Calculated properties

[diffusion Monte Carlo on cohesion (with LDA's fixed nodes)] zircon-type scandium orthophosphate (I41/amd): E_coh (DMC) = 6.33 eV per atom